Calculations on the (110) surface of SrLa2Ag (space group P4mm) (8.0 Å film) with DFT-PBEsol yield a workfunction of 2.75 eV.
With HSE12+SOC, we obtain for Si₂GeSn (space group I2₁2₁2₁) a calculated largest spacing between adjacent energy levels near the Fermi level of 0.924 eV and a calculated E_LUMO − E_HOMO of 0.924 eV.
Calculations on Al substituting for Pb (site 1 of 2) in Pb2HfSnO6 (space group R3) (1 in 6) with PET-OMat-S+D3(BJ) (machine-learned potential) yield a substitution energy of -1.26 eV.
With DFT (LDA), we obtain for a Coᵢ[0] center in CoPdO₃ (space group R-3) (40-atom cell) a density of states within about 0.4 eV of the Fermi energy of 0.745 states/eV per atom.
Calculations on HgZn₄STe₄(11-20) (space group R3m) (8.5 Å film) with HISS+SOC yield an electron affinity χ of 3.46 eV.
Calculations on HfCoNiGa (space group F-43m) with DFT-r2SCAN yield a density of states within about 0.2 eV of the Fermi energy of 0.220 states/eV per atom, a mean magnitude of the group velocity on the Fermi surface of 4.941 10⁵ m/s, a spin polarization near the Fermi level of 49.66 % and a largest atomic spin magnetic moment of 1.485 Bohr magnetons.
With DFT-PBEsol, we obtain for YCu₄P₂(001) (space group P4₂/mnm) (9.4 Å film) a density of states within about 0.2 eV of the Fermi energy of 0.372 states/eV per atom.
Calculations on Ti₂TaAl₃(010) (space group Cmmm) (17.8 Å film) with HISS yield a workfunction of 4.06 eV.
With DFT-HSE06, we obtain for As substituting for S in BaIn2S2Se2 (space group Cccm) (1 in 8) a calculated largest spacing between adjacent energy levels near the Fermi level of 1.346 eV, a calculated E_LUMO − E_HOMO of 1.346 eV, a total magnetic moment per cell of 1 Bohr magnetons and a largest atomic spin magnetic moment of 0.488 Bohr magnetons.
With DFT-HSE06, we obtain for Cs2Pb2STe2 (space group C2/m) a length of lattice vector a of 15.74 Å, a b-axis length of 5.327 Å, a lattice parameter c of 8.802 Å, a density of 5.066 g/cm3, an average nearest-neighbour interatomic distance of 3.072 Å and an interaxial angle β in the conventional cell of 120.7 °.
With DFT-HSE06, we obtain for Ti₂NbCN₂(110) (space group I4mm) (10.7 Å film) a workfunction of 3.00 eV.
With HSE06+D3(BJ), we obtain for a V_Se[0] center (site 1 of 6) in Ga₃AlTeSe₃ (space group P3m1) (64-atom cell, from the pure elements) (remark: doubtful: it includes the strain energy of another functional's geometry) an E_form of 3.02 eV.
Calculations on Pd₇In (space group Fm-3m) with MS-B86bl yield a density of states within about 0.4 eV of the Fermi energy of 1.169 states/eV per atom.
Calculations on a V_Zn[0] center (site 5 of 8) in Zn₈S₃Te₅ (space group Pm) (32-atom cell, from the pure elements) with DFT-PBEsol yield an E_form of 1.92 eV.
With DFT-r2SCAN, we obtain for a Mn_Ni center in LaNi₂Al₅ (space group Immm) (1 in 8) a density of states within about 0.4 eV of the Fermi energy of 0.351 states/eV per atom, a spin polarization near the Fermi level of -7.50 %, a total magnetic moment per cell of 2.581 Bohr magnetons and a largest atomic spin magnetic moment of 2.904 Bohr magnetons.
Calculations on CoSb₂O₆ (space group P-31m) with PBEsol+SOC (remark: not the ground state; doubtful: the gap is so narrow that the bands may be inverted) yield a me* of 0.35 m_e.
Calculations on a Sb_Ta center in TaPd₂ (space group Immm) (1 in 9) with DFT-PBEsol yield a substitution energy of 0.83 eV.
Calculations on Li₂HgHF₆ (space group C2/m) with r2SCAN+SOC yield a density of states within about 0.4 eV of the Fermi energy of 0.230 states/eV per atom.
Calculations on Mg₂HgZnS₄(11-20) (space group P3m1) (8.0 Å film) with DFT-PBEsol yield a calculated minimum direct band gap of 2.108 eV.
With AM05, we obtain for the (101) surface of Zr4PtGa (space group P4/mcc) (6.3 Å film) a workfunction of 3.25 eV.
With DFT-r2SCAN, we obtain for a neutral Ag vacancy in Au7Ag2 (space group P-31m) (27-atom cell) (remark: doubtful) a density of states within about 0.4 eV of the Fermi energy of 0.325 states/eV per atom.
With DFT-r2SCAN, we obtain for a V_Co[0] center (site 2 of 4) in TiTaIr₂Co₄ (space group Pmm2) (32-atom cell) a density of states within about 0.4 eV of the Fermi energy of 0.702 states/eV per atom, a spin polarization near the Fermi level of -55.13 %, a total magnetic moment per cell of 15.99 Bohr magnetons and a largest atomic spin magnetic moment of 1.351 Bohr magnetons.
With DFT-PBEsol, we obtain for FrCsMn2Br6 (space group P-6m2) (remark: not the ground state) a me* of 1.35 m_e.
With DFT-r2SCAN, we obtain for a V_Zr[0] center in Hf₃Zr₃GaBi₂ (space group P-62m) (27-atom cell) a mean outward relaxation of the nearest neighbours around the defect of -0.035 Å and a largest atomic shift in the host crystal of 0.113 Å.